Sc₂O (space group P3̄m1) by PBEsol → ρab (phonon-limited, 300 K) 49.40 μΩ·cm, ρc (phonon-limited, 300 K) 47.27 μΩ·cm, EPC constant λ 0.501, electronic mean free path at room temperature 2.885 nm
Mo₄CoP (space group I422) by r2SCAN → ρab (phonon-limited, 300 K) 145.6 μΩ·cm, ρc (phonon-limited, 300 K) 122.8 μΩ·cm, EPC constant λ 0.802, electronic mean free path at room temperature 1.500 nm
BaLaRh2Ge2 (space group P4mm) by r2SCAN → ρab (phonon-limited, 300 K) 61.73 μΩ·cm, ρc (phonon-limited, 300 K) 152.3 μΩ·cm, EPC constant λ 0.348, electronic mean free path at room temperature 4.697 nm
HfTiN₂ (space group P3̄m1) by r2SCAN → ρab (phonon-limited, 300 K) 40.48 μΩ·cm, ρc (phonon-limited, 300 K) 11.68 μΩ·cm, EPC constant λ 0.477, electronic mean free path at room temperature 6.058 nm
AgSn2 (space group I4/mcm) by PBEsol → ρab (phonon-limited, 300 K) 18.91 μΩ·cm, ρc (phonon-limited, 300 K) 17.64 μΩ·cm, EPC constant λ 0.844, electronic mean free path at room temperature 6.023 nm
LaAgZn₂ (space group R3m) by r2SCAN → ρab (phonon-limited, 300 K) 51.54 μΩ·cm, ρc (phonon-limited, 300 K) 224.3 μΩ·cm, EPC constant λ 1.249, electronic mean free path at room temperature 2.518 nm
CaLaAg₂As₂ (space group P3̄m1) by r2SCAN → ρab (phonon-limited, 300 K) 61.88 μΩ·cm, ρc (phonon-limited, 300 K) 229.0 μΩ·cm, EPC constant λ 0.528, electronic mean free path at room temperature 3.596 nm
LaPdGeP (space group P4/nmm) by r2SCAN → ρab (phonon-limited, 300 K) 32.61 μΩ·cm, ρc (phonon-limited, 300 K) 128.0 μΩ·cm, EPC constant λ 0.482, electronic mean free path at room temperature 4.519 nm
Sc₃RhIn₃Si₂ (space group P6̄2m) by r2SCAN → ρab (phonon-limited, 300 K) 34.14 μΩ·cm, ρc (phonon-limited, 300 K) 39.41 μΩ·cm, EPC constant λ 0.243, electronic mean free path at room temperature 9.256 nm
HfCuNi (space group I4mm) by r2SCAN → ρab (phonon-limited, 300 K) 16.55 μΩ·cm, ρc (phonon-limited, 300 K) 18.36 μΩ·cm, EPC constant λ 0.278, electronic mean free path at room temperature 10.04 nm
Ni₂Cu₃Al₃ (space group P6̄2m) by r2SCAN → ρab (phonon-limited, 300 K) 7.976 μΩ·cm, ρc (phonon-limited, 300 K) 7.695 μΩ·cm, EPC constant λ 0.227, electronic mean free path at room temperature 16.58 nm
ZrWAlC (space group P-3m1) by r2SCAN → ρab (phonon-limited, 300 K) 24.29 μΩ·cm, ρc (phonon-limited, 300 K) 132.0 μΩ·cm, electronic mean free path at room temperature 6.962 nm